Compound	Symmetry	Theory	Result
Zr2VNi4As4	Pm	DFT (r2SCAN)	C11 215 GPa; C12 90.9 GPa; C13 88.0 GPa; C22 222 GPa; C23 98.7 GPa; C33 260 GPa
CH10Cl3MnNO2	P21/c, monoclinic	r²SCAN+U+rVV10	C44 9.3 GPa; C55 6.3 GPa; C66 9.1 GPa; C15 -2.3 GPa; C25 -1.9 GPa; C35 -1.7 GPa
NbCo2Rh	P4/mmm	DFT (r2SCAN)	C11 339 GPa; C12 207 GPa; C13 168 GPa; C33 223 GPa; C44 162 GPa; C66 132 GPa
Sc2PdAl6	P-3m1, trigonal	DFT (r2SCAN)	C11 177 GPa; C12 51.6 GPa; C13 72.3 GPa; C33 127 GPa; C44 28.4 GPa; C14 -1.4 GPa
SrCa6Ag2	C2/m, monoclinic	DFT (r2SCAN)	C44 12.9 GPa; C55 5.6 GPa; C66 11.6 GPa; C15 -0.3 GPa; C25 1.4 GPa; C35 -4.4 GPa
BaZnGe	P63/mmc, hexagonal	DFT (r2SCAN)	C11 100 GPa; C12 23.5 GPa; C13 21.1 GPa; C33 79.4 GPa; C44 27.2 GPa
Ni5Zn4Al	P4/mmm, tetragonal	DFT (r2SCAN)	C11 243 GPa; C12 112 GPa; C13 161 GPa; C33 185 GPa; C44 125 GPa; C66 89.6 GPa
FePd5Pt6	Cmmm, orthorhombic	DFT (r2SCAN)	C11 288 GPa; C12 206 GPa; C13 183 GPa; C22 291 GPa; C23 188 GPa; C33 289 GPa
TiCoNiIn	F-43m, cubic	DFT (r2SCAN)	C11 228 GPa; C12 121 GPa; C44 108 GPa
Co3Ge7	Im-3m, cubic	DFT (r2SCAN)	C11 264 GPa; C12 76.7 GPa; C44 69.6 GPa
Mg2MnPd8	C2/m, monoclinic	DFT (r2SCAN)	C44 77.8 GPa; C55 33.7 GPa; C66 76.7 GPa; C15 -20.8 GPa; C25 -0.2 GPa; C35 16.0 GPa
Dy6Co2Al	Immm, orthorhombic	DFT (r2SCAN)	C44 30.4 GPa; C55 26.0 GPa; C66 30.9 GPa